Computed values

- titanium boride (Ti₂B) [R3m]: PBEsol N(E) within ~0.2 eV of E_F 0.723 states/eV per atom
- Ca-Y-Cu-Ga compound CaYCu₂Ga₄ [Amm2]: r2SCAN+SOC N(E) within ~0.2 eV of E_F 0.268 states/eV per atom
- RhCu5 [Cmmm], +5.4% shear strain between [100] and [001]: LDA N(E) within ~0.2 eV of E_F 0.470 states/eV per atom
- Mo₂CSi [Pmm2]: r²SCAN N(E) within ~0.2 eV of E_F 0.478 states/eV per atom, mean magnitude of the group velocity on the Fermi surface 4.014 10⁵ m/s, directionally averaged bare plasma frequency 4.359 eV, direction-averaged ρλ 12.47 10⁻¹⁶ Ω m²
- α-tantalum hemicarbide, +1.6% (11-20) biaxial strain: LDA N(E) within ~0.2 eV of E_F 0.240 states/eV per atom, elastic strain energy 11.74 meV per atom, ⟨σ_∥⟩ (tension positive) 8.500 GPa
- barium arsenide (BaAs₃) [C2/m], +1.6% (001) biaxial strain: vdW-DF3-opt2 N(E) within ~0.2 eV of E_F 0.112 states/eV per atom, elastic strain energy 3.016 meV per atom, ⟨σ_∥⟩ (tension positive) 1.174 GPa
- AgInSe2 [R-3m], -0.75% biaxial strain in the (11-20) plane: r²SCAN N(E) within ~0.2 eV of E_F 0.215 states/eV per atom, mean magnitude of the group velocity on the Fermi surface 3.527 10⁵ m/s, elastic strain energy 0.864 meV per atom, ⟨σ_∥⟩ (tension positive) -0.826 GPa
- Nb-Co-Zn compound NbCo₂Zn [Fm-3m], +2.4% (001) biaxial strain: HSE06 N(E) within ~0.2 eV of E_F 0.366 states/eV per atom, spin polarisation of the electronic states near the Fermi level -41.97 %, largest local magnetic moment (spin contribution) 1.896 μ_B
- Lu-Au compound LuAu₄ [I4/mmm]: mBEEF N(E) within ~0.2 eV of E_F 0.395 states/eV per atom
- Sc2AsO [R-3m]: r²SCAN N(E) within ~0.2 eV of E_F 0.413 states/eV per atom, mean magnitude of the group velocity on the Fermi surface 4.553 10⁵ m/s, directionally averaged bare plasma frequency 4.058 eV, ħω_p,ab 3.893 eV, Drude plasma energy ħω_p along the c axis 4.368 eV, direction-averaged ρλ 14.43 10⁻¹⁶ Ω m²
- vanadium monosulfide [Pnma], +0.75% shear deformation between [001] and [100]: PBEsol N(E) within ~0.2 eV of E_F 0.899 states/eV per atom, elastic strain energy 0.342 meV per atom, stress in shear 1.120 GPa
- ZnPtSb [F-43m]: LDA N(E) within ~0.2 eV of E_F 0.342 states/eV per atom, mean magnitude of the group velocity on the Fermi surface 9.240 10⁵ m/s
- titanium palladium silicide (Ti₂PdSi₂) [P4/mbm]: TPSS N(E) within ~0.2 eV of E_F 0.506 states/eV per atom
- Hf-Ta-Nb-Mo compound HfTaNbMo₃ [Cmm2]: r²SCAN N(E) within ~0.2 eV of E_F 0.878 states/eV per atom, directionally averaged bare plasma frequency 6.860 eV, direction-averaged ρλ 6.826 10⁻¹⁶ Ω m²
- Ga₂AlAsSb₂ [P3m1]: LAK N(E) within ~0.2 eV of E_F 0.021 states/eV per atom
- NbZr2C [Cmcm], +3% biaxial strain in the (010) plane, other dimensions held: PBEsol N(E) within ~0.2 eV of E_F 0.970 states/eV per atom, elastic strain energy 31.69 meV per atom, ⟨σ_∥⟩ (tension positive) 9.631 GPa
- SrMg2Sn2 [I4/mmm], -1.2% uniaxial strain along [110]: PBEsol N(E) within ~0.2 eV of E_F 0.400 states/eV per atom, elastic strain energy 0.593 meV per atom, uniaxial stress (tension positive) -0.570 GPa
- A7 antimony, -1% (11-20) biaxial strain: HSE12 (remark: doubtful: the k-mesh, or the interpolation on it, may be too coarse) N(E) within ~0.2 eV of E_F 0.044 states/eV per atom
- Mg3Ca [I4/mmm]: vdW-DF-cx N(E) within ~0.2 eV of E_F 0.614 states/eV per atom
- zirconium copper silicide (Zr₃Cu₄Si₂) [P-62m]: PBEsol N(E) within ~0.2 eV of E_F 0.375 states/eV per atom
- gamma-molybdenum monocarbide, +3% (10-10) biaxial strain: v2-sregTM N(E) within ~0.2 eV of E_F 0.221 states/eV per atom, mean magnitude of the group velocity on the Fermi surface 5.179 10⁵ m/s
- Mo-Pd compound MoPd₃ [P6₃/mmc]: OFR2 N(E) within ~0.2 eV of E_F 0.890 states/eV per atom
- Si2GeSn [P3m1], -1% biaxial strain in the (10-10) plane: PBEsol (remark: doubtful: the average over energy may be far from the value at the Fermi level itself, and can even change the other way) N(E) within ~0.2 eV of E_F 0.142 states/eV per atom
- beryllium silver tin telluride (BeAg₂SnTe₄) [I-42m]: LDA N(E) within ~0.2 eV of E_F 0.203 states/eV per atom